AM05 predicts that CuAu-ordered Ga2SbAs [P-4m2] (+1.6% biaxial strain in the (100) plane) has a lowest optical-branch frequency at the BZ center (negative for an imaginary mode) of 62.89 cm-1.
GGA-PBEsol predicts that Ag1 Cl3 Li2 [Immm, orthorhombic] (biaxial ε_∥ = +0.8%, (100) plane) has a lowest optical-branch frequency at the BZ center (negative for an imaginary mode) of 47.19 cm-1, a mean high-frequency relative permittivity of 3.728 and a zero-frequency electronic refractive index (directional average) of 1.931.
DFT-LDA gives CaGa2P2 [P63/mmc] (at 3 GPa) a lowest optical-branch frequency at the BZ center (negative for an imaginary mode) of 54.80 cm-1.
PET-OMat-S (machine-learned potential) gives C2 Nb1 Si1 [P3m1, trigonal] a lowest optical-branch frequency at the BZ center (negative for an imaginary mode) of 51.76 cm-1.
GGA-PBEsol predicts that C2 Ca1 Cd1 O6 [R-3, rhombohedral] has a lowest optical-branch frequency at the BZ center (negative for an imaginary mode) of 93.70 cm-1, a mean high-frequency relative permittivity of 3.080, a zero-frequency electronic refractive index (directional average) of 1.755 and an optical anisotropy Δn (n_e − n_o) of -0.230.
GGA-PBE predicts that fluorite MgF2 [Fm-3m] (-3% uniaxial strain along [110]) has a lowest optical-branch frequency at the BZ center (negative for an imaginary mode) of 180.6 cm-1.
PET-OMAD-S (machine-learned potential) predicts that Cd4 O4 Sb1 Y1 [P4/mmm, tetragonal] (under an applied pressure of 7.5 GPa) has a lowest optical-branch frequency at the BZ center (negative for an imaginary mode) of 34.77 cm-1.
GGA-PBEsol gives HfZrO4 [P-4m2] (+2% biaxial strain in the (001) plane) (remark: doubtful) a lowest optical-branch frequency at the BZ center (negative for an imaginary mode) of 22.58 cm-1.
r²SCAN gives zinc-blende InAs [F-43m] (+2.25% biaxial strain in the (110) plane) a lowest optical-branch frequency at the BZ center (negative for an imaginary mode) of 197.9 cm-1.
PET-OMat-S (machine-learned potential) predicts that Al1 B4 Ti1 [Pmmm, orthorhombic] has a lowest optical-branch frequency at the BZ center (negative for an imaginary mode) of 223.0 cm-1.
DFT-LDA gives wurtzite gallium monophosphide [P63mc, hexagonal] (biaxial ε_∥ = +2%, (10-10) plane) a lowest optical-branch frequency at the BZ center (negative for an imaginary mode) of 76.95 cm-1.
MACE-MPA-0 (machine-learned potential) gives Al1 C1 Ga1 O1 [P63mc, hexagonal] (at the lattice parameters of InAlCO) a lowest optical-branch frequency at the BZ center (negative for an imaginary mode) of -95.50 cm-1.